PET-OMat-S (machine-learned potential) run on LaPtGe₃ (I4mm) finished: volume per atom = 20.6 Å3/atom
B3PW91 run on NaLi2P (R3m) finished: computed minimum vertical band gap = 1.651 eV
DFT-r2SCAN run on IrSbS (Pca2₁) finished: ΔH_f = -0.60 eV/atom
HISS+SOC run on Ba₂RhPd (R3m), +0.75% uniaxial strain along [1-100] finished: D(E) averaged from about 0.2 eV below to about 0.2 eV above E_F = 0.520 states/eV per atom, ⟨v_F⟩ = 3.510 10⁵ m/s, energy relative to the unstrained structure = 0.250 meV atom⁻¹, uniaxial stress (tension positive) = 0.274 GPa
DFT-r2SCAN run on LaNiGe₂ (R-3m) (remark: without LO-TO splitting) finished: highest phonon wavenumber at q = 0 (without LO–TO splitting) = 226 cm⁻¹
DFT-r2SCAN run on InGa₃NAs₃ (Pm), +1% biaxial strain in the (010) plane finished: D(E) averaged from about 0.2 eV below to about 0.2 eV above E_F = 0.037 states/eV per atom, energy relative to the unstrained structure = 2.328 meV atom⁻¹, average in-plane stress (tensile positive) = 1.763 GPa
DFT (LDA) run on Pb₂Hg₂S₃Se (R-3m) finished: volume per atom = 22.6 Å3/atom
DFT-PBEsol run on CdHg4Te5 (I-4) finished: Voigt–Reuss–Hill shear modulus = 14.00 GPa, Hill-averaged Young's modulus = 37.80 GPa, elastic constant C11 = 57.05 GPa, elastic constant C12 = 32.06 GPa, elastic constant C13 = 36.55 GPa, elastic constant C33 = 52.46 GPa [measured: Hg0.8Cd0.2Te (alloy, F-43m): Young's modulus = 48.1 GPa (single crystal, (111) face, Bridgman-grown)]
r2SCAN+SOC run on NiAs-type SnCu (P63/mmc), -1% biaxial strain in the (0001) plane finished: D(E) averaged from about 0.2 eV below to about 0.2 eV above E_F = 0.316 states/eV per atom, ⟨v_F⟩ = 11.71 10⁵ m/s, energy relative to the unstrained structure = 2.040 meV atom⁻¹, average in-plane stress (tensile positive) = -1.754 GPa
DFT-PBEsol run on HfTaGaC (P-3m1), +1% biaxial strain in the (11-20) plane, other dimensions held (remark: without LO-TO splitting) finished: highest phonon wavenumber at q = 0 (without LO–TO splitting) = 657 cm⁻¹
LAK run on HfTaSe₂Te₂ (P2/m) finished: D(E) averaged from about 0.2 eV below to about 0.2 eV above E_F = 0.424 states/eV per atom
GW (G₀W₀@HSE06) run on CuHg₂AlTe₄ (I-4) finished: computed minimum vertical band gap = 0.979 eV